Computed values

triclinic CrMoTe4 [P1] | hybrid DFT (HSE06) | calculated band gap: 0.00 eV
monoclinic BiGaTi2S6 [P21/m] | hybrid DFT (HSE06) | calculated least direct gap: 1.02 eV